With r2SCAN meta-GGA, we obtain for the (11-20) surface of NaFeH3 [P63/mmc] (5.0 Å film) a net magnetization of 0.38 μ_B/atom. With PET-MAD-S 1.6 (machine-learned potential), we obtain for a (11-20) slab of B2NP [R3m, rhombohedral] (4.4 Å thin film) a surface energy of 1.08 J/m2. Calculations on In3Ga2N5 [R3m] with PET-OMat-S (machine-learned potential) yield a bulk modulus B_0 of 132 GPa. Calculations on ordered Tl2S0.5Te0.25Se0.25 [P-1, triclinic] with DFT (PBEsol) yield a volumetric mass density of 8.554 g/cm³, a mean nearest-neighbour (NN) spacing of 2.926 Å, an a-axis length of 7.043 Å, a lattice parameter b of 7.043 Å, a cell parameter along the c axis of 8.817 Å and a mean interatomic distance between selenium and its 6 nearest neighbouring atoms of 3.015 Å.